Simulation summary

orthorhombic MnPd2PtO6 in #65 by MACE-MPA-0 (machine-learned potential) (remark: doubtful: the cell and its end members may not have kept one structure) → excess enthalpy over a mechanical mixture of Cmmm MnPt3O6 and Cmmm MnPd3O6 0.279 meV/atom